First-principles data

nitrogen-incorporated SiO2 on Si(001), Si dangling bond (backed by three Si, a centre of the Pb family) near the interface, 1.0 Å into the Si from interface 1, total charge 0, reaction: Si• + H2 → Si-H + H by LC-ωPBE (remark: one path at one site in one model; the released atom ends up bonded, not free; the same calculation in HSE06 missed its lab check) => energy of the initial state with respect to the neutral dangling bond plus free H2 0.86 eV, energy at the top of the minimum-energy path relative to the unreacted neutral dangling bond and isolated H2 1.40 eV, energy of the reaction-path end point relative to the neutral dangling bond and H2 at infinite separation 0.94 eV, reaction energy from isolated reactants to isolated products 1.20 eV
•Si≡Si_2O defect in the near-interface region of HfO2/SiO2 on (001)-oriented Si (structural model 2), 0.5 Å into the Si from interface 1, the upper (001) face of Si against SiO2, total charge 0, reaction: Si• + H2 → Si-H + H by LC-ωPBE (remark: one path at one site in one model; the released atom ends up bonded, not free; the same calculation in HSE06 missed its lab check) => energy of the initial state with respect to the neutral dangling bond plus free H2 0.00 eV, energy at the top of the minimum-energy path relative to the unreacted neutral dangling bond and isolated H2 1.17 eV, energy of the reaction-path end point relative to the neutral dangling bond and H2 at infinite separation -1.09 eV, reaction energy from isolated reactants to isolated products 0.78 eV
a Ga dangling bond (backed by three N) near the interface of Si3N4 on the polar faces of GaN, 0.6 Å into the GaN from interface 1, the Ga face, (0001), of GaN against Si3N4, total charge 0, reaction: Ga• + H2 → Ga-H + H by r2SCAN+rVV10 (remark: one path at one site in one model; the released atom ends up bonded, not free; the H2 is bound to the site; not checked against measurements) => energy of the initial state with respect to the neutral dangling bond plus free H2 0.55 eV, energy at the top of the minimum-energy path relative to the unreacted neutral dangling bond and isolated H2 1.16 eV, energy of the reaction-path end point relative to the neutral dangling bond and H2 at infinite separation -0.10 eV, reaction energy from isolated reactants to isolated products 1.27 eV
threefold-coordinated Si atom (O_3≡Si•) near the interface of SiO2 on polar 4H-SiC faces, 4.6 Å into the amorphous SiO2 from interface 1, the Si face, (0001), of 4H-SiC against SiO2, total charge 0, reaction: Si• + H2 → Si-H + H by HISS (remark: one path at one site in one model; the same calculation in HSE06 missed its lab check) => energy of the initial state with respect to the neutral dangling bond plus free H2 0.02 eV, energy at the top of the minimum-energy path relative to the unreacted neutral dangling bond and isolated H2 0.50 eV, energy of the reaction-path end point relative to the neutral dangling bond and H2 at infinite separation 0.24 eV, reaction energy from isolated reactants to isolated products 0.21 eV
SiO2/Si0.75Ge0.25(001) strained to Si, Si dangling bond (backed by two Si and one Ge, a model of the Pb1 centre) near the interface, 1.0 Å into the Si0.75Ge0.25 from interface 1, total charge 0, reaction: Si• + H2 → Si-H + H by r²SCAN (remark: one path at one site in one model; the same calculation in HSE06 missed its lab check) => energy of the initial state with respect to the neutral dangling bond plus free H2 0.11 eV, energy at the top of the minimum-energy path relative to the unreacted neutral dangling bond and isolated H2 1.34 eV, energy of the reaction-path end point relative to the neutral dangling bond and H2 at infinite separation 1.25 eV, reaction energy from isolated reactants to isolated products 1.34 eV
Si2=N• dangling bond near the Si3N4/polar Al0.25Ga0.75N interfaces, 3.3 Å into the amorphous Si3N4 from interface 2, the N face, (000-1), of Al0.25Ga0.75N against Si3N4, total charge 0, reaction: N• + H2 → N-H + H by r²SCAN (remark: one path at one site in one model; the released atom ends up bonded, not free; the reactants have a lower arrangement; not checked against measurements) => energy of the initial state with respect to the neutral dangling bond plus free H2 0.57 eV